With r²SCAN, we obtain for ErCu2Si2 (I4/mmm) a colour CIELAB (L*) of 75, a colour CIELAB (a*) of 6, a colour CIELAB (b*) of 1 and a colour CIELAB (C*) of 6.